Calculations on the elementary step CH2NH* → CHNH* + H* at the Ni/Si-terminated (111) surface of NiSi with RPBE//rev-vdW-DF2 (remark: not checked against measurements) yield a ΔEr (each adsorbed species calculated separately) of 0.25 eV.
With RPBE//rev-vdW-DF2, we obtain for the reaction Ti(C6H6)* → Ti(cyclo[CCHCHCHCHCH])* + H* on Al-terminated γ-TiAl(110) (remark: this method puts whole depositions too far uphill; may include the slab's own magnetism) a ΔEr (each adsorbed species calculated separately) of 0.55 eV.
With HSE06-D3(BJ)//r2SCAN+rVV10, we obtain for the reaction O-H* + (O)2AlMe* → (O)3Al* + CH4 (later ligand exchange; following O-H* + AlMe3 → O-AlMe2* + CH4 and then O-H* + O-AlMe2* → (O)2AlMe* + CH4; the grafted Al is bonded to one Al, two O and one OH of the surface) on hydroxylated α-Al2O3(0001), with 15.3 bridging OH per nm² (1.37 nm² cell) (remark: not checked against measurements) an E_rxn to fully separated products of 1.86 eV and a reaction energy to infinitely separated products (best site among those sampled) of 1.41 eV.
With r2SCAN+rVV10//rev-vdW-DF2, we obtain for the reaction SiH3Br* → SiH3* + Br* on Si-terminated Mo3Si(110) (remark: not checked against measurements) a ΔEr (each adsorbed species calculated separately) of -0.07 eV.